Computed values

* Sr2FeTaO6 (P4/mmm), +1.6% uniaxial strain along [100], other dimensions held: r2SCAN ⟨d$_{NN}$⟩ 2.114 Å, minimum first-shell distance around O 1.956 Å, largest O–ligand distance in the first coordination shell 2.094 Å
* In2Al4NSb5 (P3m1), on the lattice of In2Ga4NSb5: PBEsol ⟨d$_{NN}$⟩ 2.518 Å, average distance from the Al site to its first coordination shell 2.546 Å
* monoclinic ordered In$_{0.5}$Ga$_{0.5}$Te (Pm), on the lattice of InGaSe2: PBE+D3(BJ) ⟨d$_{NN}$⟩ 2.553 Å, mean bond length between the Te site and its 3 nearest neighbours 2.680 Å
* Hg2SnSe2Te (Imm2), on the lattice of Pb2SnSe2Te: PBEsol ⟨d$_{NN}$⟩ 2.917 Å, mean bond length between the Hg site and its 6 nearest neighbours 3.107 Å
* monoclinic Br$_{6}$GeK$_{2}$Sn (Pm), on the lattice of K2SnGeCl6: r2SCAN ⟨d$_{NN}$⟩ 2.701 Å, average distance from the Br site to its first coordination shell 2.566 Å
* KScTi2O6 (P4/mmm), on the lattice of KScHf2O6: PBE ⟨d$_{NN}$⟩ 2.170 Å, mean bond length between the Ti site and its 6 nearest neighbours 2.046 Å
* InSe, freestanding sheet, -0.75% biaxial strain in its plane: PBE ⟨d$_{NN}$⟩ 2.676 Å, thickness t measured between outermost atomic centres 5.408 Å, minimum first-shell distance around In 2.676 Å, largest In–ligand distance in the first coordination shell 2.827 Å
* Ce$_{2}$I$_{2}$Te, freestanding sheet: LDA ⟨d$_{NN}$⟩ 3.095 Å, thickness t measured between outermost atomic centres 7.498 Å, unit cell dimension a 4.290 Å, mean bond length between the Ce site and its 6 nearest neighbours 3.108 Å
* α-H$_{2}$LiN (I$\bar{4}$), +2.25% shear strain between [001] and [110]: PBEsol ⟨d$_{NN}$⟩ 1.294 Å, minimum first-shell distance around H 1.036 Å, largest H–ligand distance in the first coordination shell 1.038 Å
* CdI2-type I$_{2}$Mg, +3.38% shear strain between [1-100] and [11-20]: PBE+D3(BJ) ⟨d$_{NN}$⟩ 2.887 Å, minimum first-shell distance around I 2.887 Å, largest I–ligand distance in the first coordination shell 2.936 Å
* Cd$_{2}$GeS$_{4}$Sn, freestanding sheet, on the lattice of Pb2SnGeS4: LDA ⟨d$_{NN}$⟩ 2.530 Å, thickness t measured between outermost atomic centres 7.962 Å, mean bond length between the Cd site and its 5 nearest neighbours 2.785 Å
* MoSeTe, freestanding sheet, +2.4% biaxial strain in its plane: r2SCAN ⟨d$_{NN}$⟩ 2.612 Å, thickness t measured between outermost atomic centres 3.560 Å, minimum first-shell distance around Se 2.546 Å, largest Se–ligand distance in the first coordination shell 2.567 Å
* monoclinic ordered Sn$_{0.125}$Si$_{0.875}$ (Pm), +1.5% biaxial strain in the (100) plane, other dimensions held: PBE ⟨d$_{NN}$⟩ 2.412 Å, minimum first-shell distance around Si 2.347 Å, largest Si–ligand distance in the first coordination shell 2.607 Å
* Te$_{2}$W, freestanding sheet, +1.5% uniaxial strain along a shortest lattice vector: PBEsol ⟨d$_{NN}$⟩ 2.710 Å, thickness t measured between outermost atomic centres 3.609 Å, minimum first-shell distance around W 2.710 Å, largest W–ligand distance in the first coordination shell 2.720 Å, lateral strain ε$_{lat}$ (in-plane) -0.242 %
* monoclinic AlAsGa$_{3}$P$_{3}$ (Cm), +2.4% biaxial strain in the (001) plane, other dimensions held: PBE ⟨d$_{NN}$⟩ 2.431 Å, minimum first-shell distance around Al 2.413 Å, largest Al–ligand distance in the first coordination shell 2.498 Å
* orthorhombic ordered Sn$_{0.5}$Ge$_{0.5}$O$_{2}$ (Cmmm), +3% biaxial strain in the (010) plane, other dimensions held: PBE ⟨d$_{NN}$⟩ 2.006 Å, minimum first-shell distance around O 1.977 Å, largest O–ligand distance in the first coordination shell 2.113 Å